First-principles data

tetragonal Ca<sub>2</sub>YFe<sub>4</sub>Cu<sub>2</sub>Ge<sub>6</sub> (space group I4/mmm) was studied in DFT-r2SCAN, where its compression modulus equals 91 GPa.

Within DFT-r2SCAN, trigonal Ta<sub>3</sub>Mo<sub>2</sub>C<sub>4</sub> (space group P-3m1) is found to have a compression modulus of 308 GPa.

monoclinic Fe<sub>7</sub>CoB<sub>16</sub> (space group Pm) was studied in DFT-r2SCAN, where its compression modulus equals 322 GPa.

Mn2FeSbO6 (space group R3) was studied in r2SCAN+U, where its compression modulus equals 163 GPa.

Within DFT-r2SCAN, orthorhombic VCrBC (space group Cmcm) is found to have a compression modulus of 308 GPa.

Within DFT-r2SCAN, YPt4In (space group F-43m) is found to have a compression modulus of 178 GPa.

α-Cu<sub>3</sub>(AsO<sub>4</sub>)<sub>2</sub> (space group P2<sub>1</sub>/c) was studied in r2SCAN+U, where its compression modulus equals 113 GPa.

Within r2SCAN+rVV10, BrF (space group P212121) is found to have a compression modulus of 13 GPa.

monoclinic Cr<sub>2</sub>P<sub>2</sub>O<sub>7</sub> (space group C2/m) was studied in r2SCAN+U, where its compression modulus equals 97 GPa.

trigonal Li<sub>4</sub>Nb<sub>4</sub>WMo<sub>4</sub>B<sub>27</sub> (space group P31m) was studied in DFT-r2SCAN, where its compression modulus equals 263 GPa.

Within r2SCAN+rVV10, K2SiAs2 (space group Ibam) is found to have a compression modulus of 26 GPa.

monoclinic Fe<sub>2</sub>ZnGa<sub>3</sub>Ge<sub>2</sub> (space group P2<sub>1</sub>/c) was studied in DFT-r2SCAN, where its compression modulus equals 117 GPa.